PBEsol gives tetragonal LiYF4 (yttrium lithium fluoride) (P4/mmm) an orientationally averaged effective hole mass (harmonic average) of 2.367 m_e.
rVV10 gives Ag3InGa2S6 (C2/m) (remark: doubtful) an orientationally averaged effective hole mass (harmonic average) of 0.615 m_e.
r2SCAN gives MgCd3HgSe5 (R3m) an orientationally averaged effective hole mass (harmonic average) of 0.221 m_e.
LMBJ predicts that rhombohedral BeCd2ZnSe4 (R3m) has an orientationally averaged effective hole mass (harmonic average) of 0.499 m_e.
rVV10 predicts that monoclinic Zr2TiS3H3Cl3 (Cm) has an orientationally averaged effective hole mass (harmonic average) of 1.034 m_e, a shear modulus (VRH average) of 25.39 GPa, a Hill-averaged Young's modulus of 64.57 GPa and a Poisson's ratio (Voigt–Reuss–Hill average) of 0.271.
r2SCAN gives monoclinic BaSrN6Cl2 (Pm) (remark: doubtful) an orientationally averaged effective hole mass (harmonic average) of 7.105 m_e.
LDA (VWN) predicts that Ca4BiSeSI (I-4m2) (remark: doubtful) has an orientationally averaged effective hole mass (harmonic average) of 0.393 m_e.
GAM predicts that Ag2CuPSe4 (I-4) (remark: doubtful) has an orientationally averaged effective hole mass (harmonic average) of 0.924 m_e.